Na2BaInF8 [P2/m] was studied in r2SCAN, where its net magnetization equals 0.00 Bohr magnetons per atom.
BaPtAgBi₂ [P4/nmm] was studied in r2SCAN+rVV10, where its volume-normalised absorption cross-section of a small spherical particle in water over 400–700 nm equals 17 μm²/μm³ and its volume-normalised absorption cross-section of a small spherical particle in water over 700–1350 nm equals 8.3 μm²/μm³.
Within r2SCAN, LuAuAl [P6̄2m] is found to have a nearest-neighbour Au–Al distance of 2.66 Å and a nearest-neighbour Lu–Au distance of 2.95 Å.
Within r2SCAN, Cs₂TlRh₃F₁₂ [R3̄m] is found to have a computed lowest direct bandgap including spin-orbit interaction of 1.23 eV.